Simulation summary

Compound	Symmetry	Case	Method	Remark	Result
a-InGaO (In:Ga = 1:1)	-	O atom (bonded to 2 In and 1 Ga; 3.85 Å from the defect) at an O vacancy holding one H (charge +1; as H on metal; the missing O was bonded to 3 In and 1 Ga; nearest metals Ga at 1.9 Å, In at 2.3 Å, In at 2.6 Å, In at 2.7 Å and Ga at 3.6 Å)	HSE06 on r2SCAN geometries	such values missed their lab check; a learned potential made the glass	C_Q(¹⁷O) 5.99 MHz
amorphous In-Ga-Zn-O (In:Ga:Zn = 2:1:1)	-	nearest metal to an H on metal at an O vacancy holding one H (charge -1; with two electrons trapped on metals)	HSE06 on r2SCAN geometries	such values missed their lab check; a learned potential made the glass; most sites may ionize in a larger cell; some sites include a lasting rearrangement of the glass; most sites are probably less stable than at charge +1	site-averaged magnitude of the ⁶⁷Zn NMR quadrupolar coupling C_Q (13 such Zn sites) 21.7 MHz; lower end of the range of ⁶⁷Zn C_Q magnitudes across 13 sites occupied by zinc 6.7 MHz; greatest magnitude of C_Q = e²qQ/h for ⁶⁷Zn among 13 sites where the species is Zn 34.6 MHz; spread (1 s.d.) in the absolute value of the nuclear quadrupole coupling constant C_Q of ⁶⁷Zn among 13 sites where the atom is zinc 8.4 MHz; average of abs(C_Q) for zinc-67 over the 9 sites where it is bound to 3 O and 1 H 20.9 MHz; average of abs(C_Q) for zinc-67 over the 4 sites where it is bound to 4 O and 1 H 23.6 MHz
Gd-doped polar orthorhombic Hf0.25Zr0.75O2 (Pca2₁) with Gd on 6.25% of cation sites and charge-compensating vacancies on 1.56% of O sites	-	0 GPa, Zr23Hf7Gd2O63 quasirandom supercell, single configuration, single domain, 1-axis on the long axis, 3-axis on the polarization vector as defined from cubic fluorite	LDA	not checked against measurements	stress-form piezoelectric constant (e33) -1.67 C/m²; stress-form piezoelectric constant (e31) -0.92 C/m²; stress-form piezoelectric constant (e32) -1.61 C/m²; stress-form piezoelectric constant (e15) -0.11 C/m²; stress-form piezoelectric constant (e24) 0.73 C/m²
α-AlF3(01-12) at its sixfold site	-	reaction Al* + 3 F* + 2 HCOOH(g) → Al vacancy + AlF(HCOO)2(g) + 2 HF(g) at a top Al atom (originally bonded to 6 F), 1.92 nm² cell	r2SCAN+rVV10	this method missed its lab check on which materials etch	net reaction energy per atom removed 5.52 eV
O vacancy with 2 N in place of 2 O beside it near the interface of Al2O3 on GaN(0001)	-	0.8 Å inside the a-Al2O3 layer, measured from interface 1 with the Ga-face (0001) of GaN	HSE06	one site in one model; the defect moves or rebonds away from this site	total spin magnetisation in charge state 0 0.00 μ_B
InP	-	In antisite on the P site (InP), charge -1, spin 1/2, about Cs symmetry, nucleus: In with 3 P at 2.58 Å and 1 In at 2.63 Å, 2.63 Å from the atom with the most spin	r2SCAN on HSE06 geometries	-	Voronoi spin population of the atom 0.003 electrons
O at an interstitial site in amorphous In-Ga-Zn oxide (In:Ga:Zn = 1:3:2 at. ratio)	-	at a site where it rests at charge 0 as a peroxide ion, with O bonded to Ga at 1.88 Å, Zn at 2.05 Å, and O bonded to Zn at 2.13 Å, In at 2.21 Å, Fermi level at the conduction band minimum, against ½O2	HISS	a learned potential made the glass; not checked against measurements, and a related check on crystals missed; a single hole may be bound too weakly; one site in one model	formation energy in charge state -1 -0.18 eV
vacuum-separated ZrO2 (001) slab containing 6 cation layers and constructed from the monoclinic structure (space group P21/c)	-	1 Ti_Zr in a bare 2×1 cell of 54 Å², dopants in the first subsurface cation layer	r2SCAN+rVV10	not checked against measurements	mean effective co-ordination number of titanium 5.3; average bond length d_avg at the Ti site 1.947 angstrom; average q_Bader(Ti) 2.33 e; average bond vector change in regions remote from the dopants 0.02 angstrom
SF4 adsorbate on a bare m-HfO2(-111) slab	-	not dissociated, surface concentration 0.76E14 cm-2	HSE06-D3//r2SCAN+rVV10	not checked against measurements; at best metastable, as a reacted form is lower in r2SCAN+rVV10	adsorption energy, defined as E(adsorbate/surface) − E(surface) − E(free adsorbate) -0.80 eV
wurtzite AlN co-doped with In (8.33% of cation sites) and La (8.33% of cation sites)	-	zero external stress, single Al40In4La4N48 SQS cell, concerted ferroelectric switching via layered hexagonal geometry	PBEsol	not checked against measurements	polarisation switching barrier 266.5 meV per formula unit; energy difference between the reversed and initial states at fixed dopant positions 4.2 meV per formula unit; spontaneous polarization P_s (half the switched charge along c) 124.3 μC/cm²
tetragonal TiAl	P4/mmm	L1_0 structure under [001] compression, free to relax in all other stress components	r2SCAN	past the first instability in r2SCAN	d(Ti–Ti) of the most stretched bond at a compressive strain of 12% 2.953 angstrom; d(Ti–Ti) of the most stretched bond at a compressive strain of 14% 2.988 angstrom
a-InZnO (In:Zn = 2:1)	-	In atom (bonded to 5 O at 2.02 to 2.64 Å), no defects, quench #3	r2SCAN	such values missed their lab check, which had only other elements; a learned potential made the glass	¹¹⁵In quadrupolar coupling constant C_Q 392 MHz; η_Q 0.30
diamond(001)-2×1, clean	-	neutral Sn atom on C's site, periodic surface cell, 1.01 nm²	ωB97M-V//r2SCAN+rVV10	r2SCAN+rVV10 missed its lab check; a structure isn't fully relaxed; includes a rearrangement of the surface; its electronic state is in doubt	E_seg(9→1), top layer, negative = favourable -12.01 eV
zinc-blende SiGe	F-43m	interstitial Mn, an ordered alloy, charge 0, spin 3/2, about C3v symmetry, nucleus: Ge with 4 Si at 2.40 to 2.48 Å and 1 Mn at 2.77 Å, 2.77 Å from the atom with the most spin, mean of 3 alike	DD-PBE0 on HSE06 geometries	the ground state is unsure	Voronoi spin population of the atom 0.003 electrons
homogeneous gas reaction in which PtCl2(CO)2 oxidatively adds Cl2 to afford PtCl4(CO)2	-	-	ωB97M-V//ωB97X-D3(BJ)	spin-contaminated	κ_Eckart (highest TS, 100 °C) 1.3; κ_Eckart (highest TS, 200 °C) 1.2; κ_Eckart (highest TS, 300 °C) 1.1; κ_Eckart (highest TS, 400 °C) 1.1
hexagonal Ti5Si3	P63/mcm	migration of the N interstitial, parallel to [001], where diffusion is fastest	RPBE + harmonic transition-state theory on rescaled r2SCAN geometries and vibrations	not checked against measurements	base-10 logarithm of the diffusivity D (m²/s) at 100 °C -44.5; base-10 logarithm of the diffusivity D (m²/s) at 400 °C -27.5; base-10 logarithm of the diffusivity D (m²/s) at 800 °C -19.6; effective activation energy of diffusivity, −k_B d(ln D)/d(1/T), at 400 °C 2.83 eV; log₁₀[D₀/(m² s⁻¹)] at 400 °C -6.3